Calculated properties

formula, symmetry, theory, CIELAB lightness L*, colour parameter a*, b* value, C* value in CIELAB color space
EuGe, Cmcm, DFT-r2SCAN, 67, 0.00, -5, 5